First-principles data

Q: What does WC give for PdAg2ZnAl4 (space group Amm2) (-0.8% isotropic strain within the (010) plane) (remark: doubtful)?
A: The mean density of states in a window of roughly ±0.2 eV centred on EF is 0.234 states/eV per atom and the energy relative to the unstrained structure is 0.917 meV per atom.

Q: What does r2SCAN give for PtAu (space group P-6m2)?
A: The ΔHf is 0.05 eV/atom.